Calculated properties

At the r²SCAN+rVV10 level, the Lu-Ni-Al compound Lu$_2$Ni$_2$Al in Immm, no. 71 shows a bulk modulus of 110 GPa.

At the r²SCAN level, BaHf(BO$_3$)$_2$ in R$\bar{3}$c, no. 167 shows a ρ of 5.53 g/cm³, an energy relative to the most stable decomposition products of -40 meV/atom and a cohesive energy (E$_{coh}$) of 6.99 eV per atom.

According to r²SCAN+rVV10, KLi2As in Pmmn has a shear modulus of elasticity of 15 GPa and a Young's modulus of 37 GPa.

According to HSE06, La$_2$O$_2$(O$_2$) in C2/m, no. 12 has an atomic volume of 15.4 Å³/atom.